First-principles data

1. Ni6SnSb [Pmm2]: r2SCAN number of 3d electrons per nickel atom in filled states 9.0, E_F-referenced center of mass of the occupied Ni 3d partial DOS -1.86 eV, number of 5s electrons per tin atom in filled states 1.4, E_F-referenced center of mass of the occupied Sn 5s partial DOS -8.92 eV, number of 5p electrons per tin atom in filled states 3.1, E_F-referenced center of mass of the occupied Sn 5p partial DOS -4.48 eV